Task: estimate the r²SCAN result for FeLaP2Rh (I-4m2).
Answer: C11 201 GPa, C12 65.9 GPa, C13 86.3 GPa, C33 98.2 GPa, C44 45.2 GPa and C66 41.0 GPa

Q: What does r²SCAN give for CsBF4 (Pnma)?
A: The C11 is 28.7 GPa, the C12 is 15.5 GPa, the C13 is 11.2 GPa, the C22 is 22.0 GPa, the C23 is 8.5 GPa and the C33 is 28.8 GPa.

Q: What does r²SCAN give for MnPd8Zn2 (C2/m)?
A: The C44 is 75.5 GPa, the C55 is 31.9 GPa, the C66 is 78.6 GPa, the C15 is -22.1 GPa, the C25 is 5.2 GPa and the C35 is 16.3 GPa.

Task: estimate the r²SCAN result for PtRh3V12 (Pmmm).
Answer: C44 94.3 GPa, C55 94.5 GPa and C66 94.4 GPa

Task: estimate the r²SCAN result for Ga5IrSc6 (Cmmm).
Answer: C11 176 GPa, C12 23.4 GPa, C13 84.2 GPa, C22 179 GPa, C23 78.4 GPa and C33 126 GPa

Q: What does r²SCAN give for LaMg4Pt (Pmma)?
A: The C44 is 31.1 GPa, the C55 is 30.5 GPa and the C66 is 44.8 GPa.

Task: estimate the r²SCAN result for NiPt3Si4Sr2 (P-4m2).
Answer: C11 193 GPa, C12 65.4 GPa, C13 98.9 GPa, C33 161 GPa, C44 65.3 GPa and C66 27.9 GPa

Q: What does r2SCAN+rVV10 give for Nb2NiSe6 (C2/m)?
A: The C11 is 40.5 GPa, the C12 is 12.8 GPa, the C13 is 18.6 GPa, the C22 is 145 GPa, the C23 is 26.5 GPa and the C33 is 140 GPa.